Relaxed structures from a DFT study of Gd on Hf's site in HfZrO4 (P21)

They can include metastable forms and reference structures, such as a clean host or a free molecule. Learned potentials proposed many of the starting structures, and made any amorphous part.

A periodic cell (GdHf15O64Zr16, charge +1), relaxed in HSE06 with forces of up to 0.37 eV/Å left:
96
Lattice="-0.0046 0 10.5321 10.0993 0 5.2652 -0.0023 10.1551 5.266" pbc="T T T"
Zr 1.098 2.683 2.56
O 2.304 0.827 2.778
O 2.848 3.352 3.401
O 0.137 1.317 3.918
O 5.206 1.272 3.887
O 0.188 6.339 3.86
O 0.16 3.844 4.064
O 2.657 0.766 4.208
O 2.857 5.849 4.548
O 7.928 0.717 4.582
Hf 3.916 2.633 5.103
Hf 1.192 5.093 5.443
Hf 6.247 0.003 5.474
O 2.191 3.277 5.955
O 7.236 3.26 5.951
O 2.304 8.304 6.102
O 4.827 1.271 6.441
O 4.866 6.319 6.457
O 9.961 1.341 6.595
O 4.857 3.807 6.649
O 2.203 0.76 7.044
O 7.229 0.73 7.189
O 2.159 5.761 7.203
O 7.219 5.762 7.17
Zr 1.177 2.558 7.716
Zr 6.251 2.562 7.724
Zr 6.283 7.543 7.718
Zr 1.203 7.609 7.742
Zr 4.133 10.004 8.04
Zr 3.885 0.034 8.059
Zr 8.94 0.015 8.055
Zr 3.866 5.093 8.065
Zr 8.915 5.113 8.075
O 2.861 3.291 8.612
O 7.928 3.267 8.608
O 2.937 8.31 8.635
O 7.887 8.312 8.609
O 0.099 1.315 9.023
O 5.306 1.29 9.099
O 0.186 6.336 9.122
O 5.227 6.352 9.123
O 0.181 3.809 9.334
O 5.244 3.829 9.299
O 0.192 8.892 9.303
O 5.276 8.882 9.339
O 7.923 0.72 9.839
O 2.978 0.829 9.755
O 2.862 5.796 9.843
O 7.892 5.812 9.816
Hf 3.883 2.568 10.34
Hf 8.895 2.546 10.373
Hf 3.854 7.599 10.381
Hf 8.909 7.599 10.376
Hf 1.163 5.074 10.696
Hf 6.211 5.08 10.704
Hf 1.027 10.135 10.75
O 7.204 3.257 11.243
O 2.179 8.382 11.245
O 7.23 8.354 11.242
O 2.171 3.197 11.296
O 4.806 1.227 11.737
O 4.859 6.342 11.742
O 9.922 6.332 11.736
O 9.844 1.266 11.757
O 4.859 3.805 11.947
O 9.915 3.8 11.938
O 4.862 8.884 11.943
O 9.883 8.831 11.979
O 2.163 5.806 12.448
O 7.233 5.799 12.441
O 7.141 0.693 12.474
Zr 6.22 2.545 12.993
Zr 1.159 7.622 12.991
Zr 6.236 7.62 12.992
Zr 8.857 0 13.322
Zr 3.856 5.094 13.319
Zr 8.919 5.073 13.324
O 7.905 3.257 13.875
O 2.799 8.421 13.927
O 7.905 8.352 13.876
O 5.232 6.348 14.37
O 0.084 8.827 14.491
O 5.237 3.822 14.576
O 5.219 8.896 14.566
O 7.908 5.813 15.073
Hf 8.933 2.527 15.633
Hf 3.883 7.599 15.611
Hf 8.913 7.605 15.593
Hf 6.235 5.076 15.941
Gd 1.172 10.118 15.858
Hf 6.238 10.146 15.921
O 7.258 8.334 16.489
O 9.905 6.371 17.003
O 9.892 3.868 17.209
O 4.951 8.825 17.182
O 9.886 8.901 17.174

A periodic cell (GdHf15O64Zr16, charge -1), relaxed in HSE06 with forces of up to 0.16 eV/Å left:
96
Lattice="-0.0046 0 10.5321 10.0993 0 5.2652 -0.0023 10.1551 5.266" pbc="T T T"
O 2.233 0.799 2.013
Zr 1.18 2.549 2.471
Zr 3.871 0.019 2.81
O 2.881 3.277 3.353
O 0.206 1.272 3.869
O 5.24 1.286 3.856
O 0.183 6.322 3.853
O 0.184 3.807 4.062
O 2.892 0.728 4.606
O 7.903 0.729 4.56
O 2.871 5.797 4.561
Hf 3.874 2.546 5.097
Hf 1.181 0.005 5.43
Hf 1.178 5.075 5.437
O 2.184 3.259 5.961
O 7.244 3.279 5.963
O 2.212 8.17 6.032
O 4.866 1.283 6.48
O 4.852 6.347 6.473
O 9.829 1.335 6.556
O 4.871 3.815 6.676
O 2.16 0.717 7.206
O 7.205 0.697 7.191
O 2.136 5.724 7.225
O 7.213 5.793 7.192
Zr 6.25 2.55 7.723
Zr 1.181 2.55 7.726
Zr 1.174 7.603 7.734
Zr 6.209 7.628 7.729
Zr 3.892 0.039 8.068
Zr 8.932 0.013 8.052
Zr 3.859 5.082 8.066
Zr 8.916 5.081 8.059
O 2.883 3.274 8.6
O 7.941 3.251 8.597
O 7.862 8.336 8.61
O 2.863 8.351 8.629
O 0.09 1.325 9.034
O 5.324 1.295 9.115
O 0.164 6.347 9.128
O 5.22 6.362 9.121
O 0.188 3.822 9.329
O 5.249 3.834 9.314
O 0.184 8.892 9.32
O 5.226 8.896 9.327
O 7.935 0.722 9.829
O 3.021 0.818 9.768
O 2.857 5.822 9.83
O 7.903 5.803 9.819
Hf 8.927 2.533 10.363
Hf 3.894 2.562 10.354
Hf 3.862 7.629 10.365
Hf 8.907 7.603 10.358
Hf 6.227 0.014 10.688
Hf 1.17 5.088 10.706
Hf 6.223 5.089 10.704
Hf 6.226 10.152 10.701
O 2.197 3.285 11.235
O 7.241 3.281 11.231
O 7.217 8.336 11.23
O 2.178 8.346 11.254
O 4.885 1.295 11.738
O 9.916 1.269 11.716
O 9.897 6.319 11.734
O 4.853 6.355 11.741
O 9.911 3.799 11.946
O 4.859 8.887 11.941
O 4.883 3.829 11.954
O 9.857 8.822 11.98
O 7.216 0.732 12.446
O 2.166 5.806 12.463
O 7.219 5.804 12.455
Zr 6.231 2.553 12.997
Zr 1.154 7.634 12.998
Zr 6.229 7.631 12.995
Zr 3.855 5.083 13.331
Zr 8.911 5.079 13.33
O 7.912 3.278 13.874
O 7.904 8.335 13.883
O 2.829 8.388 13.916
O 5.224 6.356 14.379
O 0.084 8.814 14.488
O 5.236 3.82 14.589
O 5.231 8.902 14.575
O 7.899 5.815 15.09
Hf 8.924 2.532 15.626
Hf 3.871 7.61 15.62
Hf 8.909 7.63 15.618
Gd 1.203 10.145 15.911
Hf 6.223 5.079 15.966
O 7.223 8.354 16.503
O 9.898 6.367 17.008
O 9.929 3.846 17.206
O 4.853 8.904 17.201
O 9.897 8.895 17.176
Zr 8.894 10.15 18.571

A periodic cell (GdHf15O64Zr16, net moment 1 μB), relaxed in HSE06 with forces of up to 0.16 eV/Å left:
96
Lattice="-0.0046 0 10.5321 10.0993 0 5.2652 -0.0023 10.1551 5.266" pbc="T T T"
O 2.246 0.827 1.99
Zr 1.174 2.555 2.479
Zr 3.887 0.06 2.787
O 2.872 3.293 3.368
O 0.184 6.324 3.85
O 0.211 1.262 3.871
O 5.245 1.293 3.859
O 0.181 3.802 4.065
O 2.893 0.716 4.587
O 7.902 0.726 4.562
O 2.864 5.841 4.571
Hf 3.876 2.542 5.104
Hf 1.183 0.011 5.436
Hf 6.223 -0.001 5.433
Hf 1.185 5.064 5.433
O 2.184 3.257 5.965
O 7.243 3.273 5.972
O 2.325 8.222 6.155
O 4.863 1.278 6.485
O 4.863 6.339 6.468
O 9.827 1.334 6.561
O 4.866 3.808 6.681
O 2.164 0.714 7.205
O 7.203 0.688 7.192
O 2.118 5.726 7.225
O 7.217 5.795 7.195
Zr 6.248 2.546 7.732
Zr 1.178 2.554 7.729
Zr 6.212 7.624 7.729
Zr 1.065 7.553 7.795
Zr 3.895 0.048 8.07
Zr 8.928 0.012 8.056
Zr 3.845 5.08 8.059
Zr 8.915 5.077 8.063
O 2.823 8.358 8.499
O 7.938 3.249 8.603
O 2.876 3.281 8.607
O 7.861 8.34 8.607
O 0.09 1.325 9.04
O 5.323 1.295 9.122
O 0.131 6.323 9.146
O 5.21 6.364 9.11
O 0.187 3.815 9.333
O 5.242 3.834 9.315
O 0.183 8.874 9.335
O 5.194 8.896 9.315
O 7.943 0.715 9.826
O 3.018 0.825 9.768
O 2.836 5.849 9.815
O 7.902 5.807 9.817
Hf 8.902 7.601 10.346
Hf 8.929 2.53 10.365
Hf 3.89 2.57 10.357
Hf 3.885 7.609 10.372
Gd 1.191 0.039 10.639
Hf 6.236 0.03 10.689
Hf 1.172 5.079 10.714
Hf 6.225 5.08 10.694
O 2.2 3.3 11.245
O 7.241 3.28 11.234
O 2.198 8.348 11.233
O 7.218 8.342 11.22
O 4.887 1.302 11.743
O 9.916 1.268 11.723
O 9.902 6.324 11.728
O 4.856 6.358 11.723
O 9.908 3.799 11.947
O 4.853 8.88 11.945
O 4.882 3.835 11.957
O 9.89 8.818 11.972
O 7.218 0.734 12.444
O 7.218 5.799 12.448
O 2.175 5.821 12.463
Zr 6.229 2.559 12.996
Zr 1.15 7.63 12.998
Zr 6.252 7.634 12.973
Zr 3.848 5.074 13.332
Zr 8.888 5.053 13.332
O 7.907 3.274 13.883
O 7.928 8.318 13.871
O 2.799 8.403 14.006
O 5.233 6.355 14.363
O 0.098 8.813 14.51
O 5.27 8.904 14.548
O 5.231 3.821 14.594
O 7.89 5.81 15.095
Hf 8.921 2.532 15.632
Hf 3.993 7.592 15.572
Hf 8.891 7.623 15.639
Hf 6.234 5.057 15.976
O 7.215 8.357 16.5
O 9.903 6.366 17.014
O 9.928 3.844 17.21
O 4.854 8.907 17.177
O 9.906 8.893 17.188
Zr 8.893 10.152 18.575

A periodic cell (GdHf15O64Zr16, charge +1), relaxed in DD-RSH-CAM with forces of up to 0.22 eV/Å left:
96
Lattice="-0.0046 0 10.5321 10.0993 0 5.2652 -0.0023 10.1551 5.266" pbc="T T T"
Zr 1.096 2.674 2.571
O 2.328 0.854 2.811
O 2.828 3.378 3.421
O 0.17 6.321 3.834
O 0.123 1.302 3.901
O 5.199 1.267 3.867
O 0.15 3.825 4.077
O 2.655 0.793 4.222
O 2.836 5.873 4.53
O 7.911 0.731 4.563
Hf 3.915 2.624 5.108
Hf 1.199 5.08 5.439
O 2.211 3.297 5.978
O 7.255 3.277 5.967
O 2.332 8.328 6.131
O 4.842 1.261 6.431
O 4.881 6.31 6.434
O 9.977 1.334 6.578
O 4.871 3.795 6.666
O 2.22 0.779 7.037
O 7.245 5.785 7.147
O 7.248 0.75 7.173
O 2.181 5.786 7.186
Zr 1.186 2.543 7.719
Zr 6.254 2.546 7.73
Zr 6.288 7.529 7.722
Zr 1.205 7.597 7.742
Zr 8.936 0.006 8.048
Zr 4.122 9.991 8.042
Zr 3.881 0.024 8.057
Zr 3.863 5.082 8.06
Zr 8.909 5.096 8.066
O 2.838 3.321 8.627
O 7.912 3.284 8.618
O 7.859 8.34 8.623
O 2.909 8.336 8.657
O 0.086 1.304 9.007
O 5.293 1.278 9.084
O 0.17 6.325 9.098
O 5.209 6.347 9.102
O 5.229 3.824 9.313
O 0.177 8.884 9.313
O 0.162 3.799 9.352
O 5.25 8.88 9.362
O 2.951 0.855 9.727
O 7.904 0.74 9.82
O 2.843 5.815 9.825
O 7.87 5.832 9.791
Hf 3.879 2.561 10.339
Hf 8.888 2.529 10.376
Hf 3.846 7.588 10.385
Hf 8.9 7.583 10.376
Hf 1.168 5.06 10.694
Hf 6.217 5.068 10.701
Hf 1.036 10.12 10.75
Hf 6.25 10.146 10.739
O 2.186 3.21 11.312
O 7.222 3.276 11.258
O 2.195 8.399 11.265
O 7.246 8.367 11.256
O 4.815 1.216 11.719
O 9.858 1.258 11.743
O 4.876 6.332 11.725
O 9.938 6.322 11.714
O 4.872 3.796 11.964
O 9.934 3.788 11.958
O 9.898 8.822 11.993
O 4.88 8.874 11.969
O 2.185 5.83 12.431
O 7.255 5.822 12.422
O 7.165 0.723 12.454
Zr 6.226 2.537 12.998
Zr 1.161 7.612 12.996
Zr 6.242 7.609 12.997
Zr 3.848 5.085 13.314
Zr 8.915 5.059 13.317
O 7.886 3.279 13.889
O 7.886 8.377 13.887
O 2.772 8.45 13.947
O 5.216 6.34 14.347
O 0.063 8.807 14.497
O 5.222 3.817 14.592
O 5.2 8.889 14.588
O 7.891 5.832 15.051
Hf 8.928 2.51 15.634
Hf 3.878 7.586 15.614
Hf 8.909 7.595 15.591
Gd 1.171 10.094 15.838
Hf 6.243 5.063 15.936
Hf 6.242 10.133 15.922
O 7.279 8.354 16.504
O 9.925 6.369 16.981
O 9.911 3.866 17.23
O 4.973 8.814 17.204
O 9.903 8.895 17.19
Zr 8.85 10.142 18.58

A periodic cell (GdHf15O64Zr16, charge -1), relaxed in DD-RSH-CAM with forces of up to 0.21 eV/Å left:
96
Lattice="-0.0046 0 10.5321 10.0993 0 5.2652 -0.0023 10.1551 5.266" pbc="T T T"
O 2.264 0.827 1.996
Zr 1.182 2.536 2.473
Zr 3.869 0.004 2.811
O 2.857 3.302 3.371
O 0.19 1.262 3.847
O 5.222 1.278 3.832
O 0.166 6.31 3.83
O 0.165 3.798 4.083
O 7.882 0.75 4.543
O 2.851 5.817 4.544
O 2.872 0.748 4.589
Hf 3.87 2.532 5.098
Hf 1.182 5.059 5.435
O 2.203 3.278 5.979
O 7.264 3.299 5.981
O 2.237 8.185 6.056
O 4.883 1.273 6.459
O 9.843 1.332 6.541
O 4.872 6.339 6.451
O 4.889 3.806 6.7
O 2.183 0.74 7.188
O 7.227 0.72 7.175
O 2.159 5.745 7.209
O 7.236 5.818 7.175
Zr 1.184 2.535 7.728
Zr 6.253 2.534 7.725
Zr 1.18 7.589 7.735
Zr 6.213 7.614 7.73
Zr 8.931 0 8.048
Zr 3.888 0.025 8.066
Zr 3.856 5.069 8.064
Zr 8.912 5.067 8.057
O 2.858 3.3 8.617
O 7.918 3.274 8.613
O 2.839 8.376 8.649
O 7.834 8.361 8.626
O 0.072 1.317 9.012
O 5.307 1.284 9.091
O 0.146 6.338 9.104
O 5.202 6.356 9.097
O 5.231 3.828 9.335
O 0.164 8.883 9.341
O 5.206 8.888 9.349
O 0.168 3.813 9.351
O 3.006 0.844 9.741
O 7.918 0.742 9.811
O 2.837 5.843 9.813
O 7.883 5.822 9.801
Hf 8.924 2.518 10.364
Hf 3.892 2.552 10.357
Hf 3.857 7.615 10.368
Hf 8.901 7.588 10.359
Hf 6.233 0.002 10.685
Hf 1.175 5.075 10.705
Hf 6.228 5.075 10.704
Hf 1.182 10.145 10.693
Hf 6.231 10.138 10.7
O 7.261 3.301 11.248
O 7.235 8.355 11.247
O 2.217 3.308 11.253
O 2.196 8.366 11.274
O 4.905 1.288 11.716
O 9.935 1.261 11.695
O 4.873 6.348 11.719
O 9.916 6.31 11.713
O 4.902 3.823 11.979
O 9.929 3.79 11.97
O 9.87 8.808 12.005
O 4.876 8.879 11.965
O 7.241 0.757 12.428
O 2.188 5.832 12.448
O 7.243 5.828 12.438
Zr 6.235 2.538 12.998
Zr 1.155 7.622 13.002
Zr 6.233 7.617 12.998
Zr 3.852 5.07 13.33
Zr 8.908 5.065 13.327
O 7.889 3.302 13.89
O 2.805 8.413 13.931
O 7.881 8.361 13.899
O 5.207 6.348 14.355
O 0.059 8.797 14.499
O 5.217 3.812 14.611
O 5.212 8.894 14.596
O 7.88 5.836 15.072
Hf 8.918 2.517 15.629
Hf 3.866 7.595 15.622
Hf 8.905 7.616 15.618
Gd 1.206 10.128 15.903
Hf 6.229 5.065 15.964
O 7.243 8.375 16.519
O 9.918 6.361 16.986
O 9.948 3.842 17.23
O 4.873 8.898 17.225
O 9.913 8.887 17.196
Zr 8.889 10.133 18.57

A periodic cell (GdHf15O64Zr16, net moment 1 μB), relaxed in DD-RSH-CAM with forces of up to 0.17 eV/Å left:
96
Lattice="-0.0046 0 10.5321 10.0993 0 5.2652 -0.0023 10.1551 5.266" pbc="T T T"
O 2.268 0.849 1.97
Zr 1.177 2.541 2.489
Zr 3.874 0.032 2.791
O 2.847 3.318 3.388
O 5.224 1.283 3.837
O 0.171 6.311 3.831
O 0.196 1.25 3.851
O 0.165 3.793 4.089
O 7.884 0.747 4.545
O 2.873 0.742 4.574
O 2.851 5.863 4.553
Hf 3.872 2.531 5.109
Hf 1.193 5.054 5.436
O 2.204 3.279 5.986
O 7.263 3.29 5.994
O 2.341 8.232 6.146
O 4.887 6.329 6.437
O 4.878 1.269 6.467
O 9.836 1.335 6.547
O 4.885 3.798 6.707
O 2.184 0.738 7.19
O 7.226 0.711 7.177
O 2.143 5.752 7.209
O 7.242 5.822 7.179
Zr 1.184 2.542 7.73
Zr 6.251 2.529 7.738
Zr 6.209 7.611 7.73
Zr 1.088 7.543 7.822
Zr 3.89 0.034 8.065
Zr 3.841 5.07 8.055
Zr 8.914 5.064 8.063
O 2.809 8.378 8.511
O 2.85 3.31 8.628
O 7.915 3.273 8.622
O 7.834 8.363 8.624
O 0.072 1.317 9.022
O 5.307 1.281 9.101
O 0.113 6.313 9.128
O 5.191 6.356 9.085
O 5.222 3.827 9.339
O 5.181 8.893 9.334
O 0.165 3.805 9.355
O 0.161 8.86 9.36
O 2.998 0.849 9.739
O 7.924 0.734 9.809
O 7.884 5.827 9.801
O 2.811 5.866 9.8
Hf 8.925 2.516 10.369
Hf 3.885 2.557 10.361
Hf 3.868 7.604 10.362
Hf 8.902 7.584 10.353
Gd 1.189 0.037 10.627
Hf 6.237 0.017 10.685
Hf 1.172 5.065 10.717
Hf 6.229 5.069 10.693
Hf 1.184 10.149 10.699
Hf 6.225 10.143 10.698
O 7.243 8.365 11.235
O 2.218 3.32 11.265
O 7.26 3.299 11.253
O 2.211 8.37 11.262
O 4.902 1.291 11.725
O 9.935 1.262 11.704
O 9.929 6.322 11.716
O 4.873 6.354 11.696
O 4.898 3.826 11.979
O 9.926 3.792 11.971
O 9.917 8.807 12.001
O 4.871 8.874 11.96
O 7.238 0.757 12.426
O 2.197 5.845 12.449
O 7.243 5.824 12.429
Zr 6.228 2.543 12.999
Zr 1.155 7.62 13.006
Zr 6.261 7.625 12.964
Zr 8.884 5.04 13.329
Zr 3.842 5.057 13.325
Zr 8.926 10.152 13.319
O 7.881 3.298 13.898
O 7.908 8.342 13.885
O 2.785 8.424 14.02
O 5.22 6.347 14.333
O 0.076 8.8 14.522
O 5.212 3.814 14.615
O 5.262 8.894 14.555
O 7.869 5.829 15.078
Hf 8.909 2.522 15.634
Hf 4.01 7.571 15.553
Hf 8.883 7.609 15.644
Hf 6.243 5.037 15.977
O 7.23 8.378 16.517
O 9.923 6.362 16.997
O 9.947 3.839 17.238
O 4.858 8.893 17.185
O 9.919 8.885 17.211
Zr 8.883 10.135 18.569
